DFT results

According to PBEsol on HSE06 geometries, substitutional scandium on the hafnium site in ferroelectric orthorhombic HfO2 (charge 0, spin 1/2, about C1 symmetry, nucleus: O with 3 Hf at 2.10 to 2.19 Å and 1 Sc at 2.31 Å, 2.77 Å from the atom with the most spin) (remark: a lower, rearranged state exists; the electron may be partly the host's own) has a Fermi contact hyperfine coupling a_iso of ¹⁷O of -0.94 MHz, a uniaxial hyperfine constant b of the oxygen-17 nucleus (A∥ = a + 2b) of -3.72 MHz, a CQ(¹⁷O) of -1.43 MHz and a N↑ − N↓ in the atom's Voronoi cell of 0.022 electrons.